Simulation summary

According to HSE06, a neutral C vacancy in WMoC (P-3m1) (24-atom cell) has a density of states within about 0.4 eV of the Fermi energy of 0.371 states/eV per atom.